Computed values

[DFT (PBEsol)] RbLiCrO4 [P63, No. 173], Zn_{Li}, substitution level 1/6: substitution energy = 2.26 eV
[MACE-MPA-0 (machine-learned potential)] TaTi5O12 [C2/m], N substituting for O (site 2 of 5), 1 in 24: substitution energy = 3.11 eV
[r2SCAN meta-GGA] LiNbOsSn(110) slab [F-43m, No. 216], film 8.9 angstroms in thickness: work function Φ = 3.92 eV
[r2SCAN+D4] CdO(001) slab [Fm-3m, No. 225], film 21.2 angstroms in thickness: absorbed-to-incident intensity ratio I_abs/I0 at 589 nm (free-standing film) = 5.964 %, absorbed-to-incident intensity ratio I_abs/I0 at 193 nm (free-standing film) = 20.64 %